r²SCAN run on tetragonal Au1 Fe1 Zn6 [P4/mmm] finished: density of states at the Fermi energy including spin-orbit interaction = 0.37 per eV per atom
r2SCAN+U run on hexagonal Mn3 O8 Sb1 [P63mc] finished: density of states at the Fermi energy including spin-orbit interaction = 0.23 per eV per atom
r2SCAN+U+rVV10 run on trigonal I6 Li1 Mn2 [P-31m] finished: density of states at the Fermi energy including spin-orbit interaction = 0.71 per eV per atom
r²SCAN run on orthorhombic Cu1 Hf1 Sc1 Se4 [Imma] finished: density of states at the Fermi energy including spin-orbit interaction = 0.007 per eV per atom
r2SCAN+rVV10 run on monoclinic Ba3 In2 Sb4 [C2/m] finished: density of states at the Fermi energy including spin-orbit interaction = 0.12 per eV per atom
r²SCAN run on tetragonal Ag3 Au4 Ba2 In1 [P-4m2] finished: density of states at the Fermi energy including spin-orbit interaction = 0.33 per eV per atom
r²SCAN run on Y2HfIr2In3 [Amm2] finished: density of states at the Fermi energy including spin-orbit interaction = 0.48 per eV per atom
r²SCAN run on tetragonal Al1 C1 Hf2 Sc1 [P4/mmm] finished: density of states at the Fermi energy including spin-orbit interaction = 0.42 per eV per atom, atomization energy per atom with SOC = 6.06 eV/atom